Calculations on Zr3Nb2Ge3 in P63/mcm (face: (0 0 1), rich: Ge) with r²SCAN yield an E_surf of the energetically preferred (001) termination in the Ge-rich limit of 1.57 J/m^2 and a (001) work function (most stable termination, Ge-rich limit) of 3.92 eV.